Calculations on the (001) surface of chalcopyrite MgSnAs2 in I-42d with r²SCAN yield an E_surf of 0.75 J m-2.
With AFQMC on cohesion (against r2SCAN+rVV10), we obtain for trigonal Te an auxiliary-field quantum Monte Carlo correction to the cohesive energy of -0.15 eV/atom.
Calculations on CaHgSe2 in Pmn21 with r2SCAN+rVV10 yield a magnetic moment per atom of 0.00 μ_B/atom.
Calculations on GaNi2 in P63/mmc with r²SCAN yield a magnetic moment per atom of 0.00 μ_B/atom.